Simulation summary

Calculations on a neutral missing Zr atom (next to 3 C and 3 N) in trigonal CHfN2Zr2 in P3m1, #156 (24 atoms per supercell, pure elements as reference) with rev-vdW-DF2 (remark: doubtful: it includes the strain energy of another functional's geometry) yield a formation energy of 5.3 eV. Calculations on a neutral Nb interstitial in NbAs2 in C2/m (36-atom cell, As-rich) with GGA-PBEsol (remark: doubtful: it includes the strain energy of another functional's geometry) yield a formation energy of 3.6 eV. Calculations on a neutral Si-on-W antisite (next to 2 Ge and 8 Si) in monoclinic GeSi3W2 in Pm, #6 (24 atoms per supercell, pure elements as reference) with r2SCAN+rVV10 (remark: doubtful: it includes the strain energy of another functional's geometry) yield a formation energy of 5.1 eV. Calculations on a neutral Al-on-Ga antisite in GaAl2N3 in Cmc21 (24-atom cell, from the pure elements) with DFT-LDA (remark: doubtful: it includes the strain energy of another functional's geometry) yield a formation energy of -1.8 eV. Calculations on a neutral missing Mo atom (site 3 of 3) in monoclinic Mo3S3Te5W in Cm, #8 (24 atoms per supercell, pure elements as reference) with rVV10 yield a formation energy of 4.0 eV. With r²SCAN, we obtain for a neutral C vacancy in CSi5 in P-6m2 (36-atom cell, C-rich) (remark: doubtful: a label or description may not fit the structure that was computed) a formation energy of -0.1 eV. With GGA-PBE, we obtain for the neutral Te self-interstitial in tetragonal AgNaTe in P4/nmm, #129 (24 atoms per supercell, pure elements as reference) a formation energy of 1.7 eV. Calculations on a neutral missing S atom (next to 1 Li) in triclinic AgLiNa6S4 in P-1, #2 (24 atoms per supercell, pure elements as reference) with GGA-PBEsol yield a formation energy of 3.9 eV.